DFT results

- SrCoGe2 (R-3m), (11-20) surface, 6.0 Å film: r2SCAN (remark: doubtful: the cell isn't fully relaxed) magnetization M 0.4 μB per atom
- Sr3Mg2Cu2As4 (No. 164), substitutional indium impurity at the magnesium site, 1 of 8 replaced: PBEsol calculated highest occupied to lowest unoccupied eigenvalue gap 0.000 eV